We ran LDA (VWN) on Mo1 Pt1 S4 (space group P-6m2) (cell parameters taken from MoPtSe₄) and found that its DOS within ~0.2 eV of EF is 0.493 states/eV per atom.

We ran PBEsol on TaNiGa2 (space group I4/mmm) (on the lattice of TaNiAl2) and found that its DOS within ~0.2 eV of EF is 1.054 states/eV per atom, its ⟨vF⟩ is 2.419 10⁵ m/s and its largest local magnetic moment (spin contribution) is 0.000 μB.

We ran LDA on Au1 Cl6 Li1 Ta1 (space group R3) (-2% [1-100] uniaxial strain) (remark: doubtful: the average over energy may be far from the value at the Fermi level itself, and can even change the other way) and found that its DOS within ~0.2 eV of EF is 0.606 states/eV per atom.

We ran r2SCAN on alpha-Pt₂Si ((110) biaxial strain, ε = +2.4%) and found that its DOS within ~0.2 eV of EF is 0.239 states/eV per atom, its ⟨vF⟩ is 11.18 10⁵ m/s, its elastic strain energy is 24.23 meV atom⁻¹ and its direction-averaged in-plane stress σip (positive for tension) is 10.02 GPa.

When Ga1 Ge2 Sb1 Te5 (space group P3m1) ((0001) biaxial strain, ε = -1.5%) is calculated with LDA+SOC, the DOS within ~0.2 eV of EF is 0.360 states/eV per atom.

We ran PBE on Ge2 Ni3 Zn3 (space group Pm) and found that its DOS within ~0.2 eV of EF is 0.386 states/eV per atom.

We ran rev-vdW-DF2 on BaPdCdGa2 (space group P4/nmm) and found that its DOS within ~0.2 eV of EF is 0.653 states/eV per atom.

We ran optB88-vdW on Re1 S4 Sn1 (space group P-6m2) (-3% [1-100] uniaxial strain) and found that its DOS within ~0.2 eV of EF is 0.359 states/eV per atom.

We ran PBE on Ba1 Mg1 O6 Re1 Sr1 (space group F-43m) (+1.5% [001] uniaxial strain) and found that its DOS within ~0.2 eV of EF is 0.392 states/eV per atom, its spin polarization ratio near the Fermi energy is 78.96 %, its largest local magnetic moment (spin contribution) is 0.729 μB, its elastic strain energy is 1.256 meV atom⁻¹ and its uniaxial tensile stress (negative in compression) is 2.172 GPa.

We ran PBE on Hf5 N2 Sc2 Zr1 (space group Amm2) ((100) biaxial strain, ε = -1.5%) and found that its DOS within ~0.2 eV of EF is 0.648 states/eV per atom, its elastic strain energy is 7.000 meV atom⁻¹ and its direction-averaged in-plane stress σip (positive for tension) is -4.085 GPa.

We ran r2SCAN on S4 Sn1 Zr1 (space group Cmmm) and found that its DOS within ~0.2 eV of EF is 0.049 states/eV per atom.

We ran PBE on Ge1 Mo1 Pd1 (space group P-62m) ((10-10) biaxial strain, ε = -3%) and found that its DOS within ~0.2 eV of EF is 0.852 states/eV per atom, its elastic strain energy is 23.98 meV atom⁻¹ and its direction-averaged in-plane stress σip (positive for tension) is -8.483 GPa.